Computed values

According to RPBE, B on the Si site at the (112)[11̄0] symmetric tilt grain boundary in C11b MoSi₂ (solute coverage of one atom per 0.82 nm²) (remark: not checked against measurements; the solute relaxes over 1 Å off that site) has an E_seg at the most stable segregation site, relative to a substitutional site in bulk MoSi₂ (negative if bound) of -1.26 eV.